Cd2SSe (space group I41/amd), (110) surface, 3.9 Å film; DFT (LDA) (remark: doubtful: it includes the strain energy of another functional's geometry); surface energy: 0.5 J/m2
VRu$_4$Ge$_3$ (space group I4/mmm), (100) slab, d$_{slab}$ = 10.6 Å; DFT-HSE06 (remark: doubtful: it includes the strain energy of another functional's geometry); surface energy: 1.8 J/m2
Ca$_3$Mg$_4$Y$_2$ (space group P-3m1), (10-11) slab, d$_{slab}$ = 12.9 Å; DFT (LDA) (remark: doubtful: it includes the strain energy of another functional's geometry); surface energy: 0.8 J/m2
Y$_2$PdGa (space group Fm-3m), (110) slab, d$_{slab}$ = 7.4 Å; DFT-r2SCAN; surface energy: 1.1 J/m2
Y$_6$SiTe$_3$S$_2$ (space group C2/m), (100) slab, d$_{slab}$ = 10.0 Å; DFT-r2SCAN; surface energy: 1.2 J/m2
Ba$_2$Zn$_2$PAsO (space group Cm), (010) slab, d$_{slab}$ = 10.1 Å; DFT-r2SCAN; surface energy: 0.8 J/m2
Hf5Mn4Ga (space group P4/mmm), (110) surface, 4.5 Å film; HISS (remark: doubtful: it includes the strain energy of another functional's geometry); surface energy: 1.3 J/m2
KScS$_2$ (space group R-3m), (11-20) slab, d$_{slab}$ = 3.8 Å; DFT-PBEsol; surface energy: 0.4 J/m2
Y2IrIn (space group P4/mmm), (110) surface, 9.7 Å film; DFT-HSE06 (remark: doubtful: it includes the strain energy of another functional's geometry); surface energy: 1.0 J/m2
OsTlO$_3$ (space group R-3), (11-20) slab, d$_{slab}$ = 10.7 Å; DFT-r2SCAN; surface energy: 0.5 J/m2
Cd$_5$SSe$_4$ (space group Immm), (100) slab, d$_{slab}$ = 3.9 Å; DFT-r2SCAN; surface energy: 0.4 J/m2
ScBiO$_3$ (space group Pnma), (100) slab, d$_{slab}$ = 11.7 Å; SevenNet-l3i5 (machine-learned potential); surface energy: 0.8 J/m2